Calculated properties

When a (001) slab of GeO2 [C2/m] (15.1 Å film) is calculated with GGA-PBEsol, the surface energy per unit area is 0.61 J/m^2.
When a (101) slab of Ag9Cu [P4/mmm] (8.5 Å film) is calculated with HSE (remark: doubtful: it includes the strain energy of another functional's geometry), the surface energy per unit area is 0.96 J/m^2.
When a (110) slab of Zr2VN2 [C2/m] (8.2 Å film) is calculated with MACE-MPA-0 (machine-learned potential), the surface energy per unit area is 2.17 J/m^2.
When the (010) surface of HfIrAl2 [Cmcm] (19.1 Å film) is calculated with GGA-PBEsol, the surface energy per unit area is 1.98 J/m^2.